| Formula | Space group | Case | Functional | Remark | Result | measured |
|---|---|---|---|---|---|---|
| NdGeSi | No. 63 | - | PBEsol+SOC | - | average DOS within approximately ±0.2 eV of the Fermi level 2.539 states/eV per atom; largest local magnetic moment (spin contribution) 2.910 μB; largest orbital moment magnitude on any atom 2.537 μB | - |
| Al₁₀Co₂NbTaTi₂ | No. 139 | - | r2SCAN meta-GGA | - | compression modulus 139 GPa | - |
| CuGaTe2 | I4/mcm | - | HSE06 hybrid DFT | doubtful: it includes the strain energy of another functional's geometry | formation energy from the elements -0.01 eV per atom | CuGaTe2 (I-42d): formation enthalpy -168.2 kJ/mol |
| Sn₂Ba₄Sb₅ | No. 10 | - | PET-OMat-S (machine-learned potential) | - | compression modulus 32 GPa | - |
| CoCN₂ | No. 194 | - | DFT-LDA | - | average DOS within approximately ±0.2 eV of the Fermi level 0.332 states/eV per atom | - |
| PbCs₂O₂ | No. 2 | - | r2SCAN meta-GGA | - | hole effective mass (harmonic mean over directions) 2.252 mₑ | - |
| zinc-blende ZnSe | F-43m | started as R3m | HSE06 hybrid DFT | doubtful: it includes the strain energy of another functional's geometry | formation energy from the elements -0.87 eV per atom | formation enthalpy -163 kJ/mol, or -0.845 eV/atom (stilleite) |
| Pt₆CrMo | No. 123 | +3% (100) biaxial strain | r2SCAN meta-GGA | - | average DOS within approximately ±0.2 eV of the Fermi level 0.750 states/eV per atom; near-EF spin polarization 42.97 %; largest local magnetic moment (spin contribution) 3.581 μB; E_strain 23.96 meV per atom; average in-plane stress (tensile positive) 7.938 GPa | - |